DFT results

interstitial oxygen in amorphous InGaZnO4, at a site where it rests at charge 0 as a peroxide ion, with O bonded to Ga at 2.04 Å, Zn at 2.16 Å, In at 2.27 Å, and O bonded to Ga at 2.06 Å, Ga at 2.15 Å, In at 2.42 Å, Fermi level at the conduction band minimum, against ½O2 / HSE06 (relaxed in HSE06) (remark: a learned potential made the glass; not checked against measurements, and a related check on crystals missed; one site in one model) / formation energy in charge state 0: 0.80 eV / formation energy in charge state -1: 0.25 eV / formation energy in charge state -2: -0.84 eV
H adatom on I-precovered, Si-terminated CoSi2(111) (7.2 I/nm²), simulation cell of 1.12 nm² in the surface plane / RPBE//rev-vdW-DF2 (remark: the same calculation in rev-vdW-DF2 missed its lab check on clean surfaces) / E_form (ref. H2(g)): -0.14 eV / weakening of adsorption relative to the clean surface (positive if weaker): 0.13 eV
HCO adsorbed on the Si-terminated (112) surface of tetragonal MoSi2 / r2SCAN+rVV10//rev-vdW-DF2 (remark: the same calculation in rev-vdW-DF2 missed its lab check) / formation energy relative to CH4(g), H2O(g) and H2(g): 1.44 eV
substitutional N at the O site in a-InGaZnO with In:Ga:Zn = 2:1:3, O site, original bond lengths 1.89 Å (Zn), 2.05 Å (In), 2.12 Å (In), Fermi energy at the CBM, relative to ½N2 and ½O2 / HSE06 (remark: a learned potential made the glass; not checked against measurements, and a related check on crystals missed; one site in one model) / formation energy in charge state +1: 5.05 eV / formation energy in charge state -1: 4.67 eV
O vacancy near where SiO2 meets the (11-20) face of 4H-SiC, 2.0 Å into the amorphous SiO2 from interface 1, at a site bonded to 2 Si, Fermi level at the VBM of 4H-SiC, against O2 molecules / r²SCAN (remark: one site in one model; not checked against measurements) / defect formation energy in charge state +2: 6.37 eV / defect formation energy in charge state +1: 5.95 eV / defect formation energy in charge state 0: 5.64 eV
cyclo[CH2CHCHCHCHCH] on Si-terminated tetragonal WSi2(112) / RPBE//rev-vdW-DF2 (remark: the same calculation in rev-vdW-DF2 missed its lab check) / formation energy w.r.t. CH4(g) + H2(g): 6.88 eV
CH2CH on the (0001) surface of ruthenium / RPBE//rev-vdW-DF2 (remark: the same calculation in rev-vdW-DF2 missed its lab check) / formation energy w.r.t. CH4(g) + H2(g): 2.08 eV
CH2CHCHC on the (110) surface of molybdenum / r2SCAN+rVV10//rev-vdW-DF2 (remark: the same calculation in rev-vdW-DF2 missed its lab check) / formation energy w.r.t. CH4(g) + H2(g): 2.82 eV
Rh(211) with adsorbed BOC(CH3)(CHC(CH3)(O)) / optB88-vdW//rev-vdW-DF2 (remark: the same calculation in rev-vdW-DF2 missed its lab check) / E_f (vs. BH3(g), H2O(g), CH4(g), H2(g)): 1.08 eV
cyclo[CH(SiCl)CHCHCHCH] on the Si termination of IrSi(011) (axis setting b < a < c) / rev-vdW-DF2 (remark: this method missed its lab check) / E_f (vs. HCl(g), SiH4(g), CH4(g), H2(g)): 2.60 eV
vacant O site near the junction of GeO2 with the (001) surface of Ge, in a-GeO2 4.9 Å from interface 2, at a site bound to 2 Ge, Fermi energy at the Ge valence-band edge, against the isolated O2 molecule / r²SCAN (remark: one site in one model; not converged with the cell's size; not checked against measurements) / defect formation energy in charge state +2: 3.92 eV / defect formation energy in charge state +1: 3.64 eV
CHC(C)O adsorbed on Ir(211) / RPBE//rev-vdW-DF2 (remark: the same calculation in rev-vdW-DF2 missed its lab check) / formation energy relative to CH4(g), H2O(g) and H2(g): 4.25 eV